DFT results

With HISS, we obtain for a threefold-coordinated Ge atom with one dangling bond and three Ge neighbours, near the interface between GeO2 and Ge(001) (1.5 Å into the Ge from interface 2, total charge -1, reaction: Ge-H → bare Ge + H in a nearby bond) (remark: one path at one site in one model; the bonds that change differ from those named; the products have a lower arrangement; not checked against measurements) an energy of the final state relative to the neutral passivated site alone and an electron at the conduction edge of Ge of 1.58 eV.